DFT results

We ran DFT (r2SCAN) on W on Re's site at the I2 stacking fault on (0001) in Re (space group P63/mmc) (remark: not checked against measurements) and found that its segregation energy at the site closest to the fault plane (negative = bound) is -0.239 eV.

We ran r²SCAN (VASP) on interstitial copper at a double Shockley-type stacking fault on (0001), (6,2) in Zhdanov notation, in silicon carbide (space group P6₃mc, No. 186) (4H stacking, Zhdanov indices ordered towards the Si face, total charge +1 e) (remark: not checked against measurements; the roomier sites of the hexagonal layers at the fault's edges weren't tried; uncertain by about 0.01 eV from the potential step across the fault) and found that its E_seg to the most favorable site near the polar fault's center, referenced to the side where the guest is lower in energy (negative = binding) is 0.009 eV.